1. BePb4SSe4 (R3m): PET-OMat-S (machine-learned potential) formation energy per atom -0.40 eV atom⁻¹
2. NbWCN (I41md): hybrid DFT (HSE06) atomic volume 10.6 Å³/atom
3. Rb₂SSb₂Se₂Te (P1, #1): r2SCAN+D3(BJ) calculated band gap 1.54 eV
4. Heusler InPd₂Sc, in the TiPd₂In lattice: hybrid DFT (HSE06) lowest zone-center optical phonon frequency (negative if imaginary) 114.9 1/cm